According to r2SCAN, Au on Mo's site in MoC [P-6m2] (remark: not checked against measurements) has a heat of solution of gold (references: bulk Au and bulk Mo) of 5.03 eV.
At the RPBE on r2SCAN geometries level, substitutional Zn on the Nb site (ZnNb) in NbAl3 [I4/mmm, tetragonal] (rich limits from the elemental reference phases or the onset of spontaneous vacancy formation, neglecting secondary compound phases) (remark: not checked against measurements) shows a dissolution energy of Zn from bulk Zn (Nb-rich) of 2.82 eV and a dissolution energy of Zn from bulk Zn (Al-rich) of 1.14 eV.
According to r2SCAN+rVV10 on r2SCAN geometries, an extra Co atom in hydrogenated amorphous carbon (a-C:H) with 36% H (charge 0, mean over cells' lowest sites) (remark: not checked against measurements; the glass is a bond-switching model; charge or spin leaves the guest in some cells; the glass settled further in some cells) has a solution energy referenced to bulk Co of 1.46 eV and a solution energy with a gas-phase Co atom as reference of -3.43 eV.
According to r2SCAN+rVV10 on rescaled r2SCAN geometries, Br in an interstitial position (Br_i) in ZrN [Fm-3m, cubic] (lowest-energy site, kick-out configuration with Br on the N site, Br coordinated by 4 N and 6 Zr, host N displaced from lattice sites, Br from HBr releasing H2) (remark: not checked against measurements; the small cell strains the interstitial, raising its energy) has a heat of solution without zero-point correction of 9.29 eV and a solution energy including r2SCAN zero-point energy of 9.31 eV.